formula & system & method & remark & ΔΔE_ads vs. clean surface (positive = weaker binding) [eV] \\
\hline
Al(C2H5)3/Al3Ta(110) (Al termination, N(CH3)2 precoverage 2.9 nm⁻²) & supercell area of 1.4 nm² & r2SCAN+rVV10//rev-vdW-DF2 & the same calculation in rev-vdW-DF2 missed its lab check on clean surfaces; it may split as it lands; an adsorbed state may be short-lived; it binds differently on the clean surface & 0.95 \\
Ru(CH2CHCHCH2)(PhEt) adsorbed on Ru(0001) precovered with 10.1 H per nm² & 1.59 nm² cell, PhEt: ethylbenzene & optB88-vdW//rev-vdW-DF2 & the same calculation in rev-vdW-DF2 missed its lab check on clean surfaces; an adsorbate's ring lies on the surface, and has nearly left its metal; a bond is so stretched that an adsorbate may be little more than its pieces; the search may have missed a lower arrangement of the layer & 0.66 \\